* MgZn2O3 in P-3m1, (0001)-plane biaxial strain: +4.5%, cell clamped out of plane: PBEsol mean distance to the nearest neighbour 2.184 Å, shortest distance from Zn to its first shell of neighbours 2.194 Å, longest distance from Zn to its first shell of neighbours 2.204 Å
* NaLiMn2S4 in Pmm2, +1% isotropic strain within the (001) plane: SevenNet-l3i5 (machine-learned potential) (remark: not the ground state) energy relative to the unstrained cell 1.003 meV/atom, mean in-plane stress, positive in tension 0.905 GPa
* SrCaAl4Si4 in P2/m, -1% isotropic strain within the (001) plane: PBE lattice constant a 7.145 Å, lattice constant b 4.152 Å, lattice constant c 7.307 Å, density 2.666 g/cm³, mean distance to the nearest neighbour 2.617 Å, shortest distance from Al to its first shell of neighbours 2.493 Å
* MgCd2ZnO4 in P3m1: HSE06@PBE theoretical band gap 1.48 eV
* Sc4IrCuAl2 in R-3m: PBEsol (remark: doubtful: it includes the strain energy of another functional's geometry) formation energy -0.53 eV per atom
* Li4NH (lithium nitride hydride) in I41/a: PBEsol hole mass (harmonic mean over directions) 2.448 m_e
* LaMnCuIr2As12 in P-1: PBE volume 18.8 Å³ per atom
* CsLaV2O7 in P4/mmm: PBE+U magnetic moment 0.00 μB per atom
* NaAgCl2 in P-3m1: PBE (remark: doubtful: it includes the strain energy of another functional's geometry) energy relative to the P3m1 order -1.496 meV/atom
* BiSbSTe2 in R3m, -2.4% isotropic strain within the (0001) plane: PBE+D3(BJ) electron effective mass 0.14 electron masses
* PtPdGeSi in Pmn21: PBEsol longest distance from Pd to its first shell of neighbours 3.069 Å
* NiAs-type manganese(II) selenide, +2% isotropic strain within the (0001) plane: PBE lowest optical phonon at the zone centre (negative if imaginary) 71.94 cm⁻¹
* SnSi4C5 in P3m1, +0.5% biaxial strain in the (11-20) plane: MACE-MPA-0+D3(BJ) (machine-learned potential) volume 11.5 Å³ per atom
* TiAs in Fm-3m: PBE density of states within about 0.2 eV of the Fermi level 0.791 states/eV per atom, mean Fermi velocity 4.319 10⁵ m/s, shear modulus (Hill average) 61.22 GPa, Young's modulus (Hill average) 156.3 GPa, energy relative to the P63/mmc structure 99.94 meV/atom, Poisson's ratio (Hill average) 0.276
* SnSi5 in Amm2: PBE density 3.170 g/cm³, mean distance to the nearest neighbour 2.398 Å, lattice constant a 6.559 Å, lattice constant b 3.977 Å, lattice constant c 20.82 Å, mean distance from the Sn site to its 4 nearest neighbours 2.622 Å
* TaW in Cmmm: PET-OMAD-S (machine-learned potential) lowest optical phonon at the zone centre (negative if imaginary) 125.0 cm⁻¹